DD-r²SCANH+SOC run on double perovskite strontium aluminum niobate finished: calculated minimum direct band gap = 5.446 eV
SevenNet-0+D3(BJ) (machine-learned potential) run on LaInOSe2 (space group Aem2) finished: E_form = -1.9 eV/atom
r²SCAN+SOC run on Tl4AgBr3I2 (space group C2/m) finished: volume per atom = 36 Å3/atom
r2SCAN meta-GGA run on Nb3V3Al2 intermetallic (space group I4mm) finished: volume per atom = 16 Å3/atom